Calculated properties

crystal; space group; case; functional; remark; result
Sr3YPd4; Cm; -; DFT-r2SCAN; -; "mean separation ⟨d⟩ between yttrium and its 7 closest neighbors 3.080 Å; mean separation ⟨d⟩ between strontium and its 7 closest neighbors 3.173 Å"
ZrMoSi; Pnma; -; DFT-HSE06; -; calculated energy gap 0.00 eV
C15 TiCo2; Fd-3m; Nb substituting for Ti, 1 in 8; SOGGA11; -; density of states within about 0.4 eV of the Fermi energy 1.605 states/eV per atom
MgCdSeTe; R3m; (11-20) surface, 8.8 Å film; DFT-HSE06; -; valence band maximum below the vacuum level 6.16 eV
KSe (dipotassium diselenide); P-62m; neutral missing K atom (site 1 of 2), supercell size: 36 atoms, chemical potential limit: K-rich; PET-OMat-S+D3(BJ) (machine-learned potential); -; formation energy 2.70 eV
Al3CuY2; Cm; -; DFT-PBEsol; -; wavenumber of the lowest-lying optical phonon at the Brillouin zone centre (negative if imaginary) 86.90 cm-1
InMg2N4Sb; Pmn21; Na-for-Mg substitution, substitution level 1/16; DFT-PBEsol; -; "total magnetic moment per cell 1 μB; largest on-site spin moment 0.172 μB"
F6HgRbSc; P312; -; SOGGA; -; "calculated largest energy gap near the Fermi level 3.356 eV; calculated occupied-unoccupied gap 3.356 eV"
AgNa2S6Tl3; C2/m; -; DFT-r2SCAN; -; bulk modulus K 49 GPa
Cu3SbSe4; P-43m; I-for-Se substitution, substitution level 1/16; vdW-DF3-opt1; -; density of states within about 0.4 eV of the Fermi energy 0.453 states/eV per atom
CuNb2Zn3; P63/mmc; neutral missing Cu atom, pure-element reservoirs, 36-atom supercell; DFT-HSE06; doubtful: it includes the strain energy of another functional's geometry; formation energy 1.65 eV
Mo3Ti; Cmmm; (010) facet, 6.7 Å thick layer; DFT (LDA); -; electron work function 5.13 eV
Al6Sc2Y; P6/mmm; (10-10) facet, 13.4 Å thick layer; r²SCAN+SOC; -; electron work function 4.45 eV
In2Al5P2As5; Cm; neutral P-on-In antisite (next to 4 As), 42-atom cell, from the pure elements; r²SCAN+SOC; -; formation energy 2.37 eV
Cu3Ni3Ti2; R32; (10-10) facet, 5.9 Å thick layer; DFT (LDA); doubtful: it includes the strain energy of another functional's geometry; surface energy γ 2.71 J/m2
MoO8WZr; Cm; -; rSCAN; doubtful: it includes the strain energy of another functional's geometry; heat of formation -2.62 eV atom⁻¹
LaYAgCu; P4mm; (110) surface, 10.0 Å film; DFT-r2SCAN; -; surface energy γ 0.93 J/m2
Al3Ge2Hf3Pt; P-62m; (10-10) facet, 11.7 Å thick layer; DFT-HSE06; doubtful: it includes the strain energy of another functional's geometry; surface energy γ 1.32 J/m2
HLaO; R-3m; neutral Li in an interstitial position, pure-element reservoirs, 24-atom supercell; r²SCAN+D3(BJ); -; formation energy 0.84 eV
perovskite lanthanum lutetium oxide; -; Hf-for-Lu substitution, substitution level 1/8; r²SCAN+rVV10; doubtful: it includes the strain energy of another functional's geometry; ΔE_sub 1.85 eV
Al2GeSnSr3; Imm2; neutral Ge-on-Al antisite defect (next to 1 Al and 2 Ge), pure-element reservoirs, 35-atom supercell; r²SCAN+rVV10; doubtful: it includes the strain energy of another functional's geometry; formation energy -0.20 eV
MoO4Ta; I41md; (100) facet, 6.9 Å thick layer; DFT-PBEsol; -; surface energy γ 1.24 J/m2
Bi3La7N2; Cmmm; -; PET-MAD-S 1.6 (machine-learned potential); -; average volume per atom 27.7 Å³ per atom
Ag2BeSe4Sn; I-4; (100) facet, 5.9 Å thick layer; DFT-HSE06; -; CBM depth below vacuum 5.25 eV